1. gaseous Zr(NH2)2(NMe2)2, name: diamidobis(dimethylamido)zirconium: ωB97M-V without VV10//ωB97X-D3(BJ) (remark: not checked against measurements) average static electronic dipole polarizability 20.1 Å3
2. amorphous InGaZnO4, O atom (bonded to 1 In, 1 Ga and 1 Zn; 3.55 Å from the defect) at interstitial H (charge -1; as a hydroxyl; nearest metals Ga at 2.4 Å, Ga at 2.4 Å, Zn at 2.6 Å, Zn at 3.1 Å and Zn at 3.1 Å): r2SCAN meta-GGA (remark: not checked against measurements; a learned potential made the glass; metals trap two of the electrons, and in HSE06 such forms are almost never as stable as charge +1; includes a lasting rearrangement of the glass; without the cell's charged background, about 0.2 eV higher per unit of positive charge; with the core hole its sign may differ) O 1s binding energy shift without final-state effects, relative to the O average in the defect-free film -0.69 eV, initial-state O 1s core-level binding energy shift relative to the same atom in the defect-free structure -0.08 eV
3. amorphous oxide with a metal composition of In:Ga:Zn = 4:2:3, O atom (bonded to 3 In and 1 Zn; 3.07 Å from the defect) at an O vacancy (charge 0; the missing O was bonded to 4 In; nearest metals In at 2.2 Å, In at 2.2 Å, In at 2.4 Å, In at 2.4 Å and In at 3.1 Å): HSE06 on r2SCAN geometries (remark: such values missed their lab check; a learned potential made the glass) electric quadrupole coupling constant C_Q of the O-17 nucleus 2.43 MHz
4. reaction Rh(acac)2* → Rh(acac)* + acac* on Si-terminated MnP-type RhSi(011) (axes b < a < c), acac: acetylacetonate: rev-vdW-DF2 (remark: this method missed its lab check) transition-state energy relative to the adsorbed reactant 0.46 eV
5. amorphous oxide with a metal composition of In:Ga:Zn = 2:3:1, O vacancy holding two H (charge +1; as H2; the missing O was bonded to 1 In, 2 Ga and 1 Zn; nearest metals Ga at 2.1 Å, Ga at 2.3 Å, In at 2.4 Å, Zn at 2.8 Å and Ga at 3.4 Å): HSE06 hybrid DFT (remark: not checked against measurements; a learned potential made the glass) energy above the average of the two neighbouring charge states (positive values indicate a form that is never stable) 1.25 eV
6. wurtzite AlN, Si_Al–B_Al complex, charge +1, atom: Si with 4 N at 1.72 to 1.79 Å, part of the defect: r2SCAN ΔSCF (remark: such values missed their lab check; the frozen core may make Si's shifts 10 to 20% too large) Si 2p XPS chemical shift vs. Si on the Al site (q = +1) -0.50 eV, initial-state Si 2p binding-energy shift with respect to the Si_Al defect with charge +1 -0.50 eV, final-state contribution to the Si 2p core-level shift relative to Si on the Al site in charge state +1 0.00 eV
7. gas-phase ion-pair formation e⁻ + n-C3F7I → CF3CFCF2I⁺ (rearranged) + F⁻ + e⁻, parent molecule: heptafluoro-1-iodopropane: r2SCAN-D4//ωB97X-D3(BJ) (remark: not checked against measurements) thermodynamic threshold energy at 0 K 9.78 eV
8. PdAl (P213), Pd vacancy: r2SCAN meta-GGA (remark: this method missed its lab check on diffusion in compounds) effective energy of formation of the defect at 300 °C, stoichiometric crystal 1.64 eV
9. CH2NH on the Si/Ti-terminated (0001) surface of Ti5Si3: rev-vdW-DF2 (remark: the program warned about an electronic state) intramolecular N–H bond length of the adsorbed species 1.03 angstrom
10. PdSi (palladium silicide) (Pnma), shear displacement by [010] across the (101) plane, glide-plane interlayer distance 1.55 Å, b the shortest and c the longest cell axis: r2SCAN meta-GGA (remark: not checked against measurements) unstable stacking fault energy γ_usf with in-plane relaxation also allowed 972 mJ/m², normalized displacement at the GSFE curve maximum, with sideways relaxation also allowed 0.5
11. wurtzite GaN, F_i–P_N complex, charge 0, spin 1/2, about Cs symmetry, nucleus: F with 1 P at 2.07 Å, 3 Ga at 2.08 to 2.11 Å and 2 N at 2.36 Å, part of the defect, 2.07 Å from the atom with the most spin: HSE06 hybrid DFT (remark: this charge is never the stable one; in a test radical the isotropic part was over 25% off the all-electron value) isotropic part of the fluorine-19 hyperfine coupling 575 MHz, anisotropic ¹⁹F hyperfine constant b (A∥ = a + 2b) 258 MHz
12. β-Si3N4 (P63/m), interstitial Fe, net spin 2 μB at charge 0 and 3 μB at charge -1, in a metastable form at charge 0: r2SCAN meta-GGA (remark: a lower electronic state was found; such values missed their lab check) free-to-bound emission linewidth at 0 K (electron capture in charge state 0) 0.41 eV, photoluminescence linewidth at 0 K for recombination of a valence-band hole with the defect in charge state -1 0.46 eV
13. HCOOH adsorbed on Ru(0001): optB88-vdW//rev-vdW-DF2 (remark: the same calculation in rev-vdW-DF2 missed its lab check) surface binding energy of the adsorbate, E_b (negative if bound) -0.86 eV, formation energy w.r.t. H2O(g) + CH4(g) + H2(g) 1.04 eV
14. product complex of the gas-phase ligand exchange Cu(dmap)2 + Si2H6 → CuH(dmap) + CH3N(CH3)CH2CH(CH3)OSiH2SiH3, doublet; dmap: 1-dimethylamino-2-propoxide: PBE0-D3(BJ)//ωB97X-D3(BJ) (remark: not checked against measurements) ΔH_298 with respect to the isolated reactants -33.7 kJ/mol
15. a single W adatom on monolayer h-BN: transition-state theory on r2SCAN+rVV10 (remark: this method missed its lab check on barriers; the search for paths was incomplete; the prefactor is assumed, and may be tenfold off; only a scale, as the barrier is under 3 kT) per-path rate constant for hopping in the lowest-barrier direction at 25 °C 3.5e+12 s⁻¹, per-path rate constant for hopping in the lowest-barrier direction at 100 °C 4.9e+12 s⁻¹, per-path rate constant for hopping in the lowest-barrier direction at 250 °C 7.8e+12 s⁻¹, per-path rate constant for hopping in the lowest-barrier direction at 400 °C 1.1e+13 s⁻¹
16. Mo (Im-3m), in shear on (110) along [1-10], other stresses relaxed: r2SCAN meta-GGA shear stress based on instantaneous area at a shear strain γ of 1.4% 2.27 GPa, shear stress based on instantaneous area at a shear strain γ of 3.5% 5.72 GPa, shear stress based on instantaneous area at a shear strain γ of 7% 11.2 GPa, shear stress based on instantaneous area at a shear strain γ of 10.5% 15.8 GPa, shear stress based on instantaneous area at a shear strain γ of 14% 18.8 GPa, shear stress based on instantaneous area at a shear strain γ of 15.8% 19.3 GPa
17. amorphous In-Ga-Zn oxide (In:Ga:Zn = 1:1:2), O atom (of a hydroxyl; neighbours Zn at 1.93 Å (which has 4 O), Zn at 2.05 Å (5 O), Zn at 2.06 Å (4 O); H at 0.984 Å; 0.98 Å from the defect) at interstitial H (charge +1; as a hydroxyl; nearest metals Zn at 2.3 Å, Zn at 2.6 Å, Zn at 2.6 Å, In at 2.7 Å and In at 2.8 Å): r2SCAN with a full core hole (remark: such values missed their lab check; a learned potential made the glass) shift in the O K-edge absorption threshold with respect to the same atom without the defect 1.86 eV, O K-edge XAS centroid shift vs. the same atom in the defect-free structure 0.96 eV
18. CuAl2 intermetallic (I4/mcm), interstitial B (B_i) diffusion, highest-lying saddle-point configuration for boron migration in the [001] direction, with 4 Al and 2 Cu beside the migrating atom: r2SCAN meta-GGA nearest B–Al separation 2.11 angstrom, nearest B–Cu separation 2.22 angstrom, separation of the boron atom from the closest ideal B-neighboring aluminum lattice site 1.73 angstrom, B hop length 1.24 angstrom
19. amorphous SiO2 on amorphous InGaZnO4, O atom (bonded to 2 Ga at 1.81 to 1.82 Å with an angle of 112°; 1.8 Å from the defect's centre; 3.9 Å into the amorphous InGaZnO4 from the interface) at a Ga vacancy with added H (charge +1; spin moment 1 μB; 2.8 Å into the amorphous InGaZnO4 from the interface) in a stack: HSE06 ΔSCF (remark: atoms' shifts narrowly missed their lab check; one small model of the interface; the mean of any spin-split line; includes a wider rearrangement of the stack) O 1s chemical shift from the average binding energy in the bulk-like region of the amorphous InGaZnO4 in the absence of the defect -0.30 eV
20. HF + GeCl(OH)2(OGeH3) reaction yielding GeH3(OH) + GeFCl(OH)2 in water, 1 M in pure H2O, no dissociation, no explicit solvent waters: LC-ωPBE-D3(BJ)/SMD//B3LYP-D4 (remark: checked against only a few measurements; the continuum hydrates HF too weakly) Gibbs free energy of reaction at 25 °C -17.2 kJ/mol
21. NiSi2, B step (close-packed, with a triangular microfacet) on the (111) surface, fluorite structure, unreconstructed, terrace ending in a whole Si-Ni-Si layer, one layer high, from the vicinal (110) surface with terraces 4.4 Å wide, lowest-energy edge termination in PBEsol at midway chemical potentials, whose least coordinated atom is Ni with 6 neighbours, stoichiometric, mean over the Si atoms with 7 neighbours within 2.80 Å: DFT (PBEsol) displacement Δz from the ideal bulk site along the outward normal of the vicinal surface 0.01 angstrom, mean bond-length relaxation (d − d_bulk)/d_bulk 0.5 %
22. the aqueous cleavage of the Si-Si bond of Si(OSiH3)(SiH3)2-SiH3 (a cluster model of silicon under its native oxide) by HF, 3 further explicit waters, etchant at 1 mol/L, associative path: r2SCAN-D4/SMD//B3LYP-D4 (remark: this method missed its lab check) effective activation Gibbs energy at 25 °C (maximum rise above the lowest preceding minimum, reactants included) 96.5 kJ/mol, log10 of the per-bond transition state theory rate in s⁻¹ at 25 °C in 1 M etchant -4.1
23. gaseous ZrBr3, name: zirconium tribromide: ωB97M-V//ωB97X-D3(BJ) (remark: a ground state's spin is unsure) contribution of zirconium 4d atomic orbitals to the molecular orbital holding the excess electron in the relaxed anion 83 %, contribution of bromine 4p atomic orbitals to the molecular orbital holding the excess electron in the relaxed anion 11 %, share of the attached electron's orbital in the relaxed anion not accounted for by the isolated atoms' occupied shells 6 %, RMS radius of the excess-electron orbital in the relaxed anion 1.6 angstrom
24. gaseous Rh(hfac)(C2H4), name: (ethylene)(hexafluoroacetylacetonato)rhodium: B2GP-PLYP-D3(BJ)//ωB97X-D3(BJ) (remark: not checked against measurements) vertical IE 8.24 eV, adiabatic ionization potential 8.07 eV, electron affinity (adiabatic) 1.99 eV, anion vertical electron detachment energy (VEDE) 2.52 eV
25. monoclinic HfO2 (P21/c), interstitial Cr: r2SCAN meta-GGA (remark: a lower state may be missing) number of unpaired electrons per defect of charge -2 2, Cr site-projected magnetic moment inside the PAW augmentation sphere, defect charge +5 0.98 μB, Cr site-projected magnetic moment inside the PAW augmentation sphere, defect charge +4 1.77 μB, Cr site-projected magnetic moment inside the PAW augmentation sphere, defect charge +3 2.50 μB, Cr site-projected magnetic moment inside the PAW augmentation sphere, defect charge +2 3.14 μB, Cr site-projected magnetic moment inside the PAW augmentation sphere, defect charge +1 2.50 μB
26. a-SiN:H ([H] = 20 at.%, cell composition Si44N62H26), reaction Si-H + H2S → Si-SH + H2 of one molecule with one Si-H bond, local environment of one 1.47 Å bond selected for an energetically low transition state: target Si linked to 1 H and 3 N, outgoing H to 1 Si: r2SCAN+rVV10 (remark: this method missed its lab check on reaction energies; the glass is a bond-switching model) Δ_rG at 25 °C and gas partial pressures of 1 bar each, with the by-product released as a gas 0.17 eV, Δ_rG at 400 °C and gas partial pressures of 1 bar each, with the by-product released as a gas 0.31 eV, Δ_rG at 900 °C and gas partial pressures of 1 bar each, with the by-product released as a gas 0.45 eV
27. Ga2O3 in the amorphous phase, Ga atom (bonded to 4 O; 3.85 Å from the defect) at an O vacancy (charge 0; the missing O was bonded to 3 Ga; nearest metals Ga at 1.3 Å, Ga at 1.8 Å, Ga at 1.9 Å, Ga at 3.2 Å and Ga at 3.4 Å): r2SCAN meta-GGA (remark: such values missed their lab check; a learned potential made the glass; includes a lasting rearrangement of the glass; the sign means little, as η is near 1) NQCC C_Q for Ga-71 -22.0 MHz, electric field gradient asymmetry parameter 0.99
28. ZrN (Fm-3m), Ag migration by the vacancy mechanism, on N's site, paired with a vacancy of N: optB86b-vdW on r2SCAN geometries (remark: not checked against measurements; activation energies built on it missed their lab check) activation energy for migration in three dimensions 3.29 eV, peak energy of the highest impurity–vacancy exchange step, measured from the most strongly bound impurity–vacancy pair 2.57 eV
29. Sr–Sr pair (neutral atoms, isolated), putative electronic ground state: scalar-relativistic r2SCAN energy of the highest occupied orbital at an internuclear distance of 3.5 Å -2.58 eV, energy of the highest occupied orbital at an internuclear distance of 3.75 Å -2.95 eV, energy of the highest occupied orbital at an internuclear distance of 4 Å -3.01 eV
30. polar Pca2₁ phase of HfO2 with 6.25 cat.% La and compensating vacancies on 1.56% of O sites, (001) film, biaxial strain ε = -2%, one quasi-random cation arrangement in a Hf30La2O63 cell: DFT (PBEsol) (remark: not checked against measurements) mean static k value at fixed strain 22.0, static relative permittivity ε_r along the film normal at constant strain 23.7, direction-averaged optical permittivity 5.14, static k value along the long a-axis at fixed strain 19.5, static dielectric constant along b at fixed strain 22.8, static dielectric constant parallel to the polarization axis c at constant strain 23.7
31. amorphous SiO2 film surface with an areal OH density of 4.1/nm², reaction O-H* + Ti(NMe2)4 → O-Ti(NMe2)3* + HNMe2 (Ti(NMe2)4 = tetrakis(dimethylamido)titanium) at a full inhibitor layer of acetic acid (bound by AcOH + OH* → C2H3O2* + H2O; 3.4 per nm²), at a gas pressure of 10 Pa, in a 1.45 nm² simulation cell: transition-state theory on r2SCAN+rVV10 (remark: not checked against measurements; from a constrained structure, not a true saddle; one patch of a glass that a learned potential made; the slab has a lower form; with estimated vibrations) log10 of the first-order pre-exponential factor for reaction of the adsorbed species in s⁻¹ at 250 °C 9.8, log10 k_fwd (k_fwd in s⁻¹, adsorbed reactant) at 250 °C 1.5
32. anatase (TiO2), N_O, charge 0, spin 1/2, about C2v symmetry, nucleus: N with 3 Ti at 1.98 to 2.07 Å, part of the defect and with the most spin: PBEsol on HSE06 geometries (remark: this charge is never the stable one) isotropic part of the nitrogen-14 hyperfine tensor 13.2 MHz, ¹⁴N dipolar HFCC A_dip (A∥ = A_iso + 2A_dip) 30.7 MHz, ¹⁴N quadrupole coupling constant e²qQ/h 5.51 MHz, Voronoi atomic spin population ρ 0.719 electrons